Calculated properties

BeCdSi2P4 [I-4], Al on Si's site, site 2b at 0 0 0.5 / r2SCAN with HSE06 band edges / unpaired electrons (charge 0): 1 / unpaired electrons (charge -1): 0.00
tetragonal TlCu4Se3(100) [P4/mmm], terminated by a half-occupied layer of Cu2Se2, with TlCu2Se beneath / r2SCAN / work function: 5.23 eV